Simulation summary

| Compound | Symmetry | Theory | Calculated band gap [eV] |
|---|---|---|---|
| C6H18Mn2O16 | P-1 | r2SCAN+U+rVV10 | 3.71 |
| RbLaSe₂ | P6₃/mmc, No. 194 | r2SCAN+rVV10 | 2.63 |
| Sc5Al3 | I4/mmm | r2SCAN | 0.00 |
| Mn₂O₃F | C2, No. 5 | HSE06 | 0.52 |
| Fr2PbI2Cl2 | I4/mmm | HSE06 | 3.13 |
| BaPtPuO₆ | P3̄1c, No. 163 | HSE06 | 2.01 |
| C₆H₂Ag₂N₂O₄ | P4₃, No. 78 | HSE06 | 2.82 |
| In(SeO₃)F | P1̄, No. 2 | HSE06 | 4.57 |